## tetragonal Co4Fe3Zn [P4/mmm]
DFT-r2SCAN results
mean atomic volume: 11.3 Å^3/atom

## monoclinic C3V4W2Zn3 [C2/c]
DFT-r2SCAN results
maximum ρλ over the transport axes: 29.2 ×10⁻¹⁶ Ω m²